sodium manganese phosphide (Na5Mn3P4) [P-42m, No. 111] / r²SCAN / atomic volume 19.7 A^3/atom
manganese nickel hydride (MnNi3H) [Pm-3m, No. 221] / r²SCAN / atomic volume 9.4 A^3/atom